Simulation summary

Crystal, Symmetry, System, Method, Calculated band gap [eV]
Ge5 P6 Si1, -, "2D sheet, +1.2% biaxial strain in its plane", PBE, 1.61
Nb1 Se1 Te1, "R3m, rhombohedral", -, PBE+D3(BJ), 0.00